Simulation summary

With PET-OMat-S (machine-learned potential), we obtain for L12 ZrPt3 (Pm-3m) a lowest optical phonon at the zone centre (negative if imaginary) of 107.8 cm⁻¹.

With DFT (r2SCAN), we obtain for CuGePSe (R3m) (same cell size and shape as CuGePS) a density of states within about 0.2 eV of the Fermi level of 0.116 states/eV per atom.